1. bare (100) face of W, one impact of a neutral 15 eV He atom, incident along the normal, on a line that passes 1.16 Å from W at the top and 1.63 Å from W at the top, slab at 0 K: r²SCAN molecular dynamics (remark: one trajectory, not a mean) final KE of the retained atoms (t = 145 fs) 2.07 eV, change in potential energy ΔU at the end of the trajectory, t = 145 fs 2.98 eV, energy lost to the surrounding solid (modeled as damping) by the end of the simulation at 145 fs 0.42 eV
2. bare Si(100)-p(2×2) surface with asymmetric dimers, one impact of a neutral 25 eV Ar atom, incident along the normal, aimed at a point 0.1 Å from the middle of the widest gap between the top atoms, on a line that passes 2.00 Å from Si 1.4 Å below the top and 0.10 Å from Si 2.7 Å below the top, slab at 0 K: r²SCAN molecular dynamics (remark: the slab is thin for this impact; one trajectory, not a mean) final KE of the retained atoms (t = 700 fs) 2.48 eV, change in potential energy ΔU at the end of the trajectory, t = 700 fs 8.20 eV, energy lost to the surrounding solid (modeled as damping) by the end of the simulation at 700 fs 13.78 eV
3. (0001)-oriented graphite, one impact of a neutral 14 eV Ar atom, incident at 45° from the normal, on a line that passes 1.42 Å from C at the top and 0.43 Å from C at the top, slab at 0 K: r²SCAN molecular dynamics (remark: one trajectory, not a mean) final KE of the retained atoms (t = 180 fs) 3.97 eV, change in potential energy ΔU at the end of the trajectory, t = 180 fs 2.59 eV, energy lost to the surrounding solid (modeled as damping) by the end of the simulation at 180 fs 1.53 eV
4. bare (111) face of Pt, one impact of a neutral 6.8 eV Xe atom, incident at 30° from the normal, on a line that passes 2.00 Å from Pt at the top and 1.15 Å from Pt at the top, slab at 0 K: r²SCAN molecular dynamics (remark: one trajectory, not a mean) final KE of the retained atoms (t = 383 fs) 1.99 eV, change in potential energy ΔU at the end of the trajectory, t = 383 fs 1.14 eV, energy lost to the surrounding solid (modeled as damping) by the end of the simulation at 383 fs 0.79 eV
5. bare monoclinic HfO2(-111), one impact of a neutral 25 eV He atom, incident along the normal, aimed at a point 0.1 Å from the highest Hf atom, on a line that passes 1.69 Å from O at the top and 0.10 Å from Hf 0.9 Å below the top, slab at 0 K: r²SCAN molecular dynamics (remark: one trajectory, not a mean) final KE of the retained atoms (t = 96 fs) 0.47 eV, change in potential energy ΔU at the end of the trajectory, t = 96 fs 1.65 eV, energy lost to the surrounding solid (modeled as damping) by the end of the simulation at 96 fs 0.01 eV
6. bare (111) face of Cu, one impact of a neutral 5 eV Cl atom, incident along the normal, aimed at a point 0.1 Å from the highest Cu atom, on a line that passes 0.10 Å from Cu at the top and 1.36 Å from Cu 2.1 Å below the top, slab at 0 K: r²SCAN molecular dynamics (remark: the total energy wasn't well conserved; one trajectory, not a mean) final KE of the retained atoms (t = 319 fs) 3.01 eV, change in potential energy ΔU at the end of the trajectory, t = 319 fs -0.40 eV, energy lost to the surrounding solid (modeled as damping) by the end of the simulation at 319 fs 2.35 eV